Computed values

Q: What does r²SCAN ΔSCF on r²SCAN+rVV10 geometries give for an O atom (in C4CrO4; bonded to C, and to Rh of the surface; one of 2 alike) of reacted Cr(CO)6 (split into C4CrO4 (on Rh) and 2 × CO (on Rh)) on clean Rh(111) (θ = 1.01 nm⁻²) (remark: not checked against measurements; other products may be lower)?
A: The O 1s binding energy shift relative to O bonded to C in gas-phase Cr(CO)6 (work function of the adsorbate-free surface added) is -3.77 eV, the O 1s BE shift, initial-state part (adsorbate-free surface WF added, reference: O bonded to C in gas-phase Cr(CO)6) is -0.66 eV and the O 1s BE shift due to final-state effects, referenced to O bound to C in Cr(CO)6 vapor (WF of the adsorbate-free surface added to the BE) is -3.11 eV.

Task: estimate the transition-state theory on rev-vdW-DF2 on r²SCAN+rVV10 geometries result for one N2 molecule in amorphous SnO2 (remark: not checked against measurements; a learned potential made the glass; for the intact gas, which may also react with the glass; uncertain by an order of magnitude or more; a real film may be far more permeable; in some cells a lower path may be missing, or what the saddle joins is unconfirmed, or the top is approximate, as no saddle converged).
Answer: common logarithm of the infinite-dilution permeability in mol m⁻¹ s⁻¹ Pa⁻¹ at T = 25 °C (median of 5 supercells) -99.8, common logarithm of the infinite-dilution permeability in mol m⁻¹ s⁻¹ Pa⁻¹ at T = 200 °C (median of 5 supercells) -68.8 and common logarithm of the infinite-dilution permeability in mol m⁻¹ s⁻¹ Pa⁻¹ at T = 400 °C (median of 5 supercells) -53.0

Task: estimate the RPBE//r²SCAN+rVV10 result for the reaction Cu* + 2 Cl* + 2 iPrOH(g) → Cu vacancy + Cu(OiPr)2(g) + 2 HCl(g) at a top Cu atom (originally bonded to 4 Cl) on (001) surface of CuCl2 (lateral cell area of 1.67 nm²) (remark: r2SCAN+rVV10 missed its lab check on which materials etch; a lower magnetic state may exist; its electronic state is in doubt).
Answer: overall reaction energy, normalized per atom removed 2.64 eV

Q: What does RPBE//rev-vdW-DF2 give for the Ti(CH3)Cl3 adsorbate on the Si termination of TiSi2(111) (C54 structure) with an existing hydrogen adlayer of 17.6 atoms nm⁻² (simulation cell of 1.36 nm² in the surface plane) (remark: the same calculation in rev-vdW-DF2 missed its lab check on clean surfaces; the surface itself rearranges; the layer rearranges into a higher form than its reference, and a lower one may exist; it may split as it lands; an adsorbed state may be short-lived; the layer has a lower arrangement that the search missed; the search may have missed a lower arrangement of the layer; may include a further rebuilding of the surface)?
A: The adsorption energy difference from the bare surface (positive if weaker) is 1.20 eV.

Task: estimate the r²SCAN+rVV10 result for layered hexagonal Al0.67Sc0.33N (layers constrained to be planar) co-doped with 4.17% Si on the cation sublattice and 4.17% C on the anion sublattice (fully relaxed Al30Sc16Si2C2N46 supercell, one special quasi-random structure).
Answer: volume per cation 21.83 Å³ and lattice parameter ratio c/a 1.262

Q: What does optB88-vdW on rev-vdW-DF2 geometries give for an ordered monolayer of the carboxylic acid C19H38O2 (R-COOH → RCOO* + ½ H2, R = octadecyl) on clean Pt(111) (1-molecule cell, 3.75 molecules/nm²) (remark: this kind of calculation missed its lab check; such changes were mostly too negative; noisy by about 0.05 eV)?
A: The Φ_coated − Φ_uncoated is -1.77 eV.

Task: estimate the LAK ΔSCF on r²SCAN geometries result for an In atom (with a share of the trapped electrons; neighbours O at 2.10, 2.12, 2.26 and 2.57 Å; nearest metal Ga at 2.72 Å; 1.48 Å from the defect) at an O vacancy with one H 3.3 Å away (charge -1; as H on metal; the missing O was bonded to 2 Ga and 1 Zn; the metals nearest to the vacant site are In at 1.5 Å, Ga at 1.8 Å, Zn at 2.1 Å, In at 3.2 Å and Ga at 3.3 Å) in amorphous In-Ga-Zn-O (In:Ga:Zn = 1:2:1) (remark: not checked against measurements; a learned potential made the glass; metals trap two of the electrons, and in HSE06 such forms are almost never as stable as charge +1; without the cell's charged background, about 0.2 eV higher per unit of positive charge).
Answer: In 3d core-level binding energy shift relative to the In average in the defect-free film -0.59 eV

Q: What does r²SCAN+rVV10 give for a single Al adatom on bare rutile TiO2(110) (remark: this method missed its lab check on metal adatoms; the adatom is metastable, as it's lower once it enters or rearranges the surface; may depend on the cell and k-mesh; depends on the slab's thickness)?
A: The adsorption energy referenced to the isolated gas-phase atom (negative if bound) is -4.056 eV.

Task: estimate the RPBE//r²SCAN+rVV10 result for the reaction ZnCl* + F* + HCl(g) → ZnCl2* + HF(g) at a top Zn atom (originally bonded to 5 F) on ZnF2(101) (1.32 nm² cell) (remark: not checked against measurements; a state may be metastable).
Answer: ΔE of ligand uptake -0.13 eV

Q: What does r2SCAN give for Al3Sc in Pm-3m (L12 structure, in tension along [211], other stresses relaxed) (remark: past the first instability in r2SCAN)?
A: The transverse strain along [01-1] at 17.5% tensile strain is -1.6 %, the transverse strain along [01-1] at 20% tensile strain is -1.8 %, the transverse strain along [01-1] at 22.5% tensile strain is -1.9 %, the transverse strain along [01-1] at 25% tensile strain is -2.0 % and the transverse strain along [01-1] at 27.5% tensile strain is -2.3 %.

Q: What does PBE0-D3(BJ)/SMD//B3LYP-D4 with no outer waters give for the aqueous conversion of [Ba(C2H3O2)(H2O)8]⁺ (tricapped trigonal prismatic, singlet, ligand bound by 1 carboxyl O) to [Ba(C2H3O2)(H2O)6]⁺ (dodecahedral, singlet, ligand bound by 2 carboxyl O) (balanced by liquid water; ligand, in any protonation state: acetate) (remark: not checked against measurements)?
A: The ΔG°(25 °C) is -13.8 kJ/mol.

Task: estimate the r²SCAN molecular dynamics result for one impact of a neutral 25 eV Kr atom on bare (100)-oriented TiN surface (perpendicular impact aimed 0.1 Å from the highest Ti atom, trajectory 0.10 Å from an Ti 0.2 Å deep and 0.10 Å from an N 2.2 Å deep, slab temperature 0 K, depth increasing into the slab from zero at the host's highest atom, negative above it) (remark: one trajectory, not a mean).
Answer: potential energy change at 1.3 fs -0.04 eV, potential energy change at 9.8 fs -0.07 eV, potential energy change at 18.4 fs -0.04 eV, potential energy change at 27 fs 0.70 eV, potential energy change at 36.1 fs 7.37 eV and potential energy change at 40.5 fs 11.93 eV

Q: What does r2SCAN give for an O atom (bonded to 3 In and 1 Zn; 3.42 Å from the defect) at an O vacancy holding one H (charge -1; as H on metal; the missing O was bonded to 4 In; nearest metals In at 1.7 Å, In at 1.9 Å, In at 2.6 Å, In at 2.6 Å and In at 4.0 Å) in amorphous In-Ga-Zn-O (In:Ga:Zn = 10:1:1) (remark: such values missed their lab check; a learned potential made the glass; it may ionize in a larger cell; metals trap two of the electrons, and in HSE06 such forms are almost never as stable as charge +1)?
A: The ¹⁷O NMR quadrupolar coupling parameter C_Q is 2.84 MHz and the asymmetry parameter η of the electric field gradient tensor is 0.84.

Q: What does PBEsol on HSE06 geometries give for Pt on the Al site in alpha-Al2O3 in No. 167 (charge +2, spin 1/2, about C1 symmetry, nucleus: Al with 6 O at 1.84 to 1.97 Å, 3.35 Å from the atom with the most spin) (remark: the isotropic part lacks core polarization)?
A: The isotropic component of the aluminum-27 hyperfine interaction is -6.79 MHz and the ²⁷Al anisotropic hyperfine constant b (A∥ = a + 2b) is 0.44 MHz.

Task: estimate the DD-r²SCAN result for C on O's site next to Ga on Si's site in alpha-quartz SiO2 in P3221 (in its lowest form at each charge) (remark: the pair may not be bound; depends on the cell's size; not checked against measurements).
Answer: relaxation volume in charge state -2 with the Fermi level at the valence band maximum 0.6 Å³ and Ω_rel for q = -2 with EF at the conduction-band minimum -40.7 Å³

Task: estimate the HSE06 on r²SCAN+rVV10 geometries result for antipolar Pbca-HfO2 with 3.12% of the host cations replaced by strontium and 6.25% by niobium (fully relaxed Hf29Nb2SrO64 supercell, one special quasi-random structure) (remark: not checked against measurements).
Answer: ΔE_HOMO relative to the polar Pca2_1 phase, aligned at the anions 0.01 eV and E_CBM − E_CBM(polar Pca21 phase), aligned at the anions 0.03 eV

Task: estimate the r²SCAN ΔSCF on r²SCAN+rVV10 geometries result for an F atom (in F5W; bonded to W; 1.9 Å above the adsorbate-free surface's top heavy atom; one of 2 alike) of the adsorbed product of the step WF6 → WF5* + F* on pristine monoclinic HfO2(-111) (θ = 0.76 nm⁻²) (remark: its lab check passed, but had no case like this; the product may have lower forms; less sure, as electrons probably drifted into a level that the hole pulls down).
Answer: F 1s BE (vs. E_vac of the adsorbate-free surface, one-point calibration to experiment) 690.57 eV

Q: What does HSE06 on r²SCAN+rVV10 geometries give for Ca-doped polar orthorhombic HfO2 (Pca2₁) with Ca on 6.25% of cation sites and charge-compensating vacancies on 3.12% of O sites (film orientation (001), biaxial strain 0%, one Hf30Ca2O62 SQS, switching path: uniform, polar ↔ spacer layer swap) (remark: not checked against measurements)?
A: The polarization switching barrier is 66.8 meV per formula unit.

Q: What does r2SCAN give for a Zn atom (bonded to 5 O; to 4 O without the defect; 3.76 Å from the defect) at an O vacancy holding one H (charge -1; as H on metal; the missing O was bonded to 2 In and 2 Zn; nearest metals Zn at 1.8 Å, Zn at 1.9 Å, In at 2.1 Å, In at 2.6 Å and Zn at 3.7 Å) in amorphous In-Ga-Zn-O (In:Ga:Zn = 3:1:1) (remark: such values missed their lab check; a learned potential made the glass; it may ionize in a larger cell; metals trap two of the electrons, and in HSE06 such forms are almost never as stable as charge +1; the sign means little, as η is near 1)?
A: The C_Q(⁶⁷Zn) is 17.3 MHz and the asymmetry parameter η of the electric field gradient tensor is 0.98.

Task: estimate the optB86b-vdW on r²SCAN geometries result for Mo on the Rh site in AlRh in No. 221 (remark: not checked against measurements).
Answer: defect formation energy of dissolved Mo, chemical potentials fixed by bulk Mo and bulk Rh 2.06 eV

Q: What does HSE06 give for a defect pair of vanadium on the Si site and P on the C site in 4H-SiC (charge-state-specific ground-state geometry) (remark: not checked against measurements)?
A: The (+1/0) charge transition level above the VBM at -1.5% hydrostatic volume change is 1.586 eV, the (+1/0) charge transition level above the VBM at +1.5% hydrostatic volume change is 1.503 eV, the defect level E(+1/0) − Ev, (001) biaxial strain of -2% is 1.519 eV, the defect level E(+1/0) − Ev, (001) biaxial strain of +2% is 1.382 eV, the (+1/0) charge transition level above the VBM at -1% strain under uniaxial stress along [100], most favorable defect orientation is 1.490 eV and the (+1/0) charge transition level above the VBM at +1% strain under uniaxial stress along [100], most favorable defect orientation is 1.495 eV.

Task: estimate the PBEsol result for interstitial B at the metastable form of the coincidence interface of RuAl(110) with O-terminated α-quartz SiO2(0001) (1.26 nm² of interface per solute atom, surface cell ratio 10:6, relative rotation 0°, residual SiO2 strain 1.1% / -1%) (remark: the same calculation in r2SCAN missed its lab check; an idealized interface, with no sites tried inside the SiO2; the partner has distorted; the clean interface may be only metastable; it's nearly two separate defects in one place; may depend strongly on the coverage; the interface was relaxed in a higher electronic state; the conductor would break within itself first; the fracture surfaces are metastable; the bare oxygen-rich face may have a lower form).
Answer: Δ(2γ_int) per solute atom in the Rice-Wang model, solute on the RuAl fracture surface (negative = embrittling) 0.16 eV

Task: estimate the DD-PBE0 + transition-state theory with r²SCAN prefactors result for hydrogen interstitial defect in a-In-Sn-O, In/Sn = 5/1 (sample-averaged) (remark: a learned potential made the glass; the activation energy is too high, to judge by measurements on In-Ga-Zn oxides).
Answer: common logarithm of the defect's effective diffusion coefficient in cm² s⁻¹, 100 °C, EF = EC, trapping at charge -1 included -19.3, common logarithm of the defect's effective diffusion coefficient in cm² s⁻¹, 200 °C, EF = EC, trapping at charge -1 included -15.6, common logarithm of the defect's effective diffusion coefficient in cm² s⁻¹, 300 °C, EF = EC, trapping at charge -1 included -13.2 and common logarithm of the defect's effective diffusion coefficient in cm² s⁻¹, 400 °C, EF = EC, trapping at charge -1 included -11.4

Q: What does DD-PBE0 on HSE06 geometries give for a defect pair of S on the O site and Fe on the Ga site in monoclinic Ga2O3 (charge 0, spin 5/2, on the O site with 3 Ga at a mean 1.91 Å and the Ga site with 6 O at a mean 2.00 Å, about C1 symmetry, nucleus: Ga with 4 O at 1.83 to 1.86 Å, 3.35 Å from the atom with the most spin)?
A: The ⁶⁹Ga quadrupole coupling constant is -14.7 MHz and the net unpaired spin inside the atomic Voronoi polyhedron is 0.005 electrons.